Calculated properties

PBEsol ΔSCF on r2SCAN+rVV10 geometries gives a surface Ti atom (bonded to 4 O, and to O of the adsorbate; 1.5 Å below the adsorbate-free surface's top heavy atom) beside reacted butanal (turned into C4H9O2 (with OH from the slab, on Ti)) on hydroxylated anatase TiO2(001), with 4.7 terminal OH per nm² (coverage 0.78 per nm²) (remark: the real surface's full reconstruction is left out; its calibration, in a metal, may not carry over; other products may be lower; less sure for a transition metal in a compound) a Ti 2p3/2 core ionization energy (relative to the vacuum level of the surface with no adsorbate, calibrated using one experimental peak) of 462.72 eV.